DFT results

Compound  Space group  System  Functional  Density of states within about 0.2 eV of the Fermi level [states/eV per atom]
cubic TiRu4Pt  F-43m  lattice parameters set to TiCo4Pt values  HSE06 hybrid DFT  0.705